[HSE06] HfTiMoCo (F-43m), (110) surface, 6.6 Å film: near-Fermi-level density of states (DOS, window half-width ≈ 0.2 eV) = 0.836 states/eV per atom
[HSE06] FePd2Zn, (110) film, about 8 Å thick, with In for the outermost Zn (remark: doubtful): near-Fermi-level density of states (DOS, window half-width ≈ 0.2 eV) = 0.293 states/eV per atom, degree of spin polarisation around E_F = -16.74 %
[r2SCAN] CoAgCu₂ (R3m): near-Fermi-level density of states (DOS, window half-width ≈ 0.2 eV) = 0.454 states/eV per atom, avg. Fermi velocity v_F = 5.922 10⁵ m/s, degree of spin polarisation around E_F = -39.34 %, maximum local spin moment = 2.035 Bohr magnetons
[r2SCAN+rVV10] rammelsbergite (NiAs2) (Pnnm): near-Fermi-level density of states (DOS, window half-width ≈ 0.2 eV) = 0.377 states/eV per atom
[PBEsol] La5RuSn2 (Pbam), (010) surface, 6.2 Å film: near-Fermi-level density of states (DOS, window half-width ≈ 0.2 eV) = 0.911 states/eV per atom
[BLYP] Y₄AuCu₂Zn (10-10) surface (R-3m), 4.3 Å slab: near-Fermi-level density of states (DOS, window half-width ≈ 0.2 eV) = 1.267 states/eV per atom
[HSE06] Y₂NiSi₂ (C2/m): near-Fermi-level density of states (DOS, window half-width ≈ 0.2 eV) = 0.570 states/eV per atom
[r2SCAN] TiRuRhAl (F-43m), (110) surface, 10.6 Å film: near-Fermi-level density of states (DOS, window half-width ≈ 0.2 eV) = 0.465 states/eV per atom
[AM05] ScNiAl₄ (110) surface (P2₁/m), 3.8 Å slab (remark: doubtful): near-Fermi-level density of states (DOS, window half-width ≈ 0.2 eV) = 0.685 states/eV per atom
[HISS] Mg2Rh (Cmcm), (001) surface, 13.4 Å film: near-Fermi-level density of states (DOS, window half-width ≈ 0.2 eV) = 0.271 states/eV per atom
[optPBE-vdW] V₅W₄Cr (P4/mmm): near-Fermi-level density of states (DOS, window half-width ≈ 0.2 eV) = 0.858 states/eV per atom
[r2SCAN] Mg5ZnGa6 (Immm), (001) surface, 12.7 Å film (remark: doubtful): near-Fermi-level density of states (DOS, window half-width ≈ 0.2 eV) = 0.330 states/eV per atom
[PBEsol] Ti₂RuAu (110) surface (P4/mmm), 6.4 Å slab: near-Fermi-level density of states (DOS, window half-width ≈ 0.2 eV) = 0.892 states/eV per atom
[r2SCAN] Nb₂Cu (I4/mcm): near-Fermi-level density of states (DOS, window half-width ≈ 0.2 eV) = 0.818 states/eV per atom
[r2SCAN+SOC] BaIr₂ (001) surface (P4₃32), 10.0 Å slab: near-Fermi-level density of states (DOS, window half-width ≈ 0.2 eV) = 0.639 states/eV per atom
[r2SCAN] LaZnRhGe2 (I-4m2), (100) surface, 8.3 Å film: near-Fermi-level density of states (DOS, window half-width ≈ 0.2 eV) = 0.530 states/eV per atom